Computed values

vdW-DF-cx run on Fe₂MnNi (space group R3̄m) (remark: doubtful) finished: N(E) within ~0.2 eV of EF = 1.313 states/eV per atom, avg. Fermi velocity vF = 2.890 10⁵ m/s, spin polarization around the Fermi energy = -10.48 %, highest spin moment of any atom = 1.188 μB
LDA run on Cu₂IrGa (space group Fm3̄m) finished: N(E) within ~0.2 eV of EF = 0.450 states/eV per atom, avg. Fermi velocity vF = 6.820 10⁵ m/s
PBEsol run on RuNiSi₄ (space group R3̄m), at 3 GPa finished: N(E) within ~0.2 eV of EF = 0.343 states/eV per atom
PBEsol run on Mo₂ReS₃Se₃, two-dimensional structure, +0.75% biaxial strain in its plane (remark: doubtful: the average over energy may be far from the value at the Fermi level itself, and can even change the other way) finished: N(E) within ~0.2 eV of EF = 0.663 states/eV per atom
revTPSS run on Li₄CdGeO₄ (space group C2/m) finished: N(E) within ~0.2 eV of EF = 0.194 states/eV per atom
PBE+D3(BJ) run on VPtTe₄ (space group C2/m), -2.25% uniaxial strain along [001] finished: N(E) within ~0.2 eV of EF = 0.581 states/eV per atom, spin polarization around the Fermi energy = 45.65 %, highest spin moment of any atom = 1.460 μB, E_strain = 2.220 meV/atom, uniaxial tensile stress (negative in compression) = -1.159 GPa
PBEsol run on GaSnC₂ (space group R3̄m), at 7.5 GPa finished: N(E) within ~0.2 eV of EF = 0.452 states/eV per atom, avg. Fermi velocity vF = 6.434 10⁵ m/s
PBEsol run on KLaIrO₄ (space group I4mm), +1.5% biaxial strain in the (110) plane, other dimensions held finished: N(E) within ~0.2 eV of EF = 0.550 states/eV per atom, E_strain = 6.167 meV/atom, mean in-plane stress (negative in compression) = 4.947 GPa
LDA run on TiMo₃ (space group Cmmm) finished: N(E) within ~0.2 eV of EF = 0.862 states/eV per atom, avg. Fermi velocity vF = 4.686 10⁵ m/s
r²SCAN run on Sr₂SnRuO₆ (space group P4/mmm) finished: N(E) within ~0.2 eV of EF = 0.205 states/eV per atom, spin polarization around the Fermi energy = -87.47 %, highest spin moment of any atom = 1.506 μB
PBEsol run on ZrN (zirconium mononitride) (space group Fm3̄m), on the lattice of TiN finished: N(E) within ~0.2 eV of EF = 0.255 states/eV per atom, avg. Fermi velocity vF = 12.35 10⁵ m/s, G_Hill = 257.5 GPa, E_VRH = 685.2 GPa, C11 = 1521 GPa, C12 = 249.7 GPa [experiment: unstrained ZrN (cubic rocksalt, Fm-3m): shear modulus = 157 GPa; unstrained ZrN (fcc, Fm-3m): Young's modulus = 510 GPa]
LDA run on TaWSSe3 (space group P3m1), +1.5% biaxial strain in the (0001) plane finished: N(E) within ~0.2 eV of EF = 0.441 states/eV per atom
PBE run on SbNbS₄ (space group P6̄m2) finished: N(E) within ~0.2 eV of EF = 0.645 states/eV per atom
revPBE run on TiCu (space group P-6m2), at 2.5 GPa finished: N(E) within ~0.2 eV of EF = 1.218 states/eV per atom, avg. Fermi velocity vF = 2.652 10⁵ m/s
PBEsol run on rock-salt LaAs (space group Fm-3m), at 3 GPa (remark: doubtful) finished: N(E) within ~0.2 eV of EF = 0.129 states/eV per atom
rev-vdW-DF2 run on NiBNP (space group P6̄m2), +2.4% biaxial strain in the (0001) plane, other dimensions held finished: N(E) within ~0.2 eV of EF = 0.569 states/eV per atom, E_strain = 26.40 meV/atom, mean in-plane stress (negative in compression) = 12.22 GPa
PBE run on NdCd (space group Pm-3m), +1% biaxial strain in the (110) plane finished: N(E) within ~0.2 eV of EF = 1.793 states/eV per atom, avg. Fermi velocity vF = 2.217 10⁵ m/s, spin polarization around the Fermi energy = 68.37 %, highest spin moment of any atom = 3.797 μB
PBE run on Ti₃VSi₂Ge₂ (space group Pmmm) finished: N(E) within ~0.2 eV of EF = 0.678 states/eV per atom
PBEsol run on PtNi₃ (space group Cmmm), +1.5% shear strain between [010] and [100] finished: N(E) within ~0.2 eV of EF = 1.598 states/eV per atom, spin polarization around the Fermi energy = -67.78 %, highest spin moment of any atom = 0.755 μB, E_strain = 1.181 meV/atom, τ_shear = 2.143 GPa
optB88-vdW run on Cs₂HgInBr₆ (space group P4/mmm), on the lattice of Cs2AuInBr6 (remark: doubtful) finished: N(E) within ~0.2 eV of EF = 0.097 states/eV per atom
vdW-DF-cx run on PtCoSTe (space group R3m) finished: N(E) within ~0.2 eV of EF = 0.867 states/eV per atom, avg. Fermi velocity vF = 3.484 10⁵ m/s
r²SCAN run on WVO₄ (space group Cmmm) finished: N(E) within ~0.2 eV of EF = 0.289 states/eV per atom, spin polarization around the Fermi energy = 74.29 %, highest spin moment of any atom = 1.797 μB
r²SCAN run on RhCo (space group R3̄m), +1.6% uniaxial strain along [0001] finished: N(E) within ~0.2 eV of EF = 1.025 states/eV per atom, avg. Fermi velocity vF = 4.234 10⁵ m/s, spin polarization around the Fermi energy = -62.65 %, highest spin moment of any atom = 2.119 μB
rev-vdW-DF2 run on FeNbSe4 (space group P-6m2), +1.5% uniaxial strain along [11-20] finished: N(E) within ~0.2 eV of EF = 0.733 states/eV per atom, spin polarization around the Fermi energy = -15.92 %, highest spin moment of any atom = 1.597 μB, E_strain = 1.551 meV/atom, uniaxial tensile stress (negative in compression) = 1.656 GPa